Calculated properties

At the DD-RSH-CAM level, a bromine-on-oxygen substitution in hafnium dioxide (HfO2) in Pca2_1 (on the 4a site with 3 Hf + 1 O neighbours at a mean 2.21 Å) (remark: this charge state isn't settled) shows a nearest-neighbour distance dNN of Br (neighbour: Hf), charge -3 of 2.48 Å, an off-center distance of the Br dopant, charge state -3 of 0.32 Å, a nearest-neighbour distance dNN of Br (neighbour: Hf), charge -4 of 2.48 Å, an off-center distance of the Br dopant, charge state -4 of 0.31 Å, a nearest-neighbour distance dNN of Br (neighbour: Hf), charge -5 of 2.47 Å and an off-center distance of the Br dopant, charge state -5 of 0.24 Å.